crystal & symmetry & case & functional & remark & result \\
\hline
Rb4BeP2 & R-3m & (11-20) surface, 11.5 Å film & HSE06 & - & nearest-neighbor distance averaged over all atoms 2.739 Å; geometric slab thickness excluding atomic radii 9.065 Å; separation of the closest pair of atoms 1.990 Å \\
Co9Nb2Ta & R-3m, #166 & (0001) face, 6.2 Å film & SOGGA & doubtful: it includes the strain energy of another functional's geometry & surface energy γ 3.1 J/m² \\
Ca4Mg3 & R-3, #148 & (11-20) face, 14.9 Å film & HSE06 & - & vacuum work function 2.8 eV \\
InAlTe3 & Cc & (010) surface, 6.4 Å film & PBEsol & - & electron affinity 4.2 eV \\
Mg15Y & P-6m2 & - & PBEsol & - & near-Fermi-level density of states (DOS, window half-width ≈ 0.4 eV) 0.480 states/eV per atom \\
Se8V3W & Cm, #8 & two-dimensional (2D) nanosheet, 1 layer & rVV10 & - & cleavage energy 0.5 J/m² \\
Ge4Ir3Pt & Pm, #6 & ruthenium atom occupying an iridium lattice site (Ru_Ir) (site 1 of 3), 1 in 12 & GAM & - & near-Fermi-level density of states (DOS, window half-width ≈ 0.4 eV) 0.347 states/eV per atom \\
AlGa7S2Se6 & P3m1, #156 & bismuth atom occupying a sulfur lattice site (Bi_S) (next to 3 Ga), 1 in 6 & PET-OMat-S+D3(BJ) (machine-learned potential) & - & substitutional energy 2.4 eV \\